Task: estimate the r2SCAN meta-GGA result for carbon on the sulfur site paired with a vacancy on the tungsten sublattice in 2H-WS2 (2H polytype, at the measured lattice, charge 0, atom: W with 5 S at 2.26 to 2.39 Å, 2.5 Å from the defect).
Answer: net Bader charge on W in the ground state 1.28 e and Δq_Bader(W) relative to the pristine bulk -0.10 e

Task: estimate the r2SCAN meta-GGA result for W occupying the Ru site at the (110) glide plane, sheared to the top of the [001] slip barrier, in Ru-Al compound RuAl (Pm-3m) (remark: this method probably overstates the magnetism).
Answer: Q_Bader(W), site nearest the fault plane -0.72 e, nearest-neighbour distance of W at the site closest to the fault plane 2.495 Å, Bader charge on W in the bulk-like region far from the fault -0.24 e and shortest bond length of W in the bulk-like region away from the fault 2.598 Å